First-principles data

* Co2Fe3Ni (P4/mmm), (110) surface plane, 6.1 Å thin film: GGA-PBE magnetic moment 2.13 μB per atom
* WMoSeTe3 (P3m1), neutral W-on-Se antisite, 24-atom cell, from the pure elements: GGA-PBE (remark: doubtful: it includes the strain energy of another functional's geometry) energy of formation 5.22 eV
* PdNiGeSi (Pmn21), Ga substituting for Ge, 1 in 8: GGA-PBE electronic DOS in a window of about ±0.4 eV centered on the Fermi energy 0.285 states/eV per atom
* B2 HfRu (Pm-3m), (110) surface plane, 11.3 Å thin film: vdW-DF-cx work function Φ 4.07 eV
* fluorite-type Al2Cu (Fm-3m), Zn_Al center, site fraction 1/16: DFT-LDA (remark: doubtful: it includes the strain energy of another functional's geometry) energy of substitution 0.49 eV
* Br2ClH8ILi4O4 (Pm): GGA-PBEsol volumetric mass density 2.794 g/cm3, ⟨dNN⟩ 1.467 Å, lattice constant a 5.656 Å, b-axis length 7.783 Å, lattice parameter c 5.698 Å, interaxial angle β in the conventional cell 91.19 degrees
* Sn2SeS3 (P-3m1), sheet, 2 layers: PBE+D3(BJ) hole conductivity effective mass (directional harmonic mean) 0.478 m0
* Nb (Im-3m), (111) surface, 4.8 Å film: GGA-PBE electronic DOS in a window of about ±0.2 eV centered on the Fermi energy 0.910 states/eV per atom
* rock-salt titanium nitride, (110) surface plane, 5.9 Å thin film: GGA-PBEsol surface energy 3.05 J m-2
* BiSbSe2Te, neutral V_Se center (next to 2 Bi and 1 Sb) in a sheet, 20 atoms/cell: GGA-PBEsol electron affinity χ 4.68 eV
* CdMgTe2 (R3m), (11-20) surface plane, 4.6 Å thin film: GGA-PBEsol calculated band gap Eg 2.40 eV
* Al4Li9 (P-1): GGA-PBEsol lattice constant a 4.437 Å, b-axis length 5.341 Å, lattice parameter c 9.538 Å, volumetric mass density 1.334 g/cm3, ⟨dNN⟩ 2.683 Å, smallest interatomic separation 2.675 Å